DFT results

* C22H17N (C2): HSE06+D3 shortest distance from H to its first shell of neighbours 1.079 Å, longest distance from H to its first shell of neighbours 1.083 Å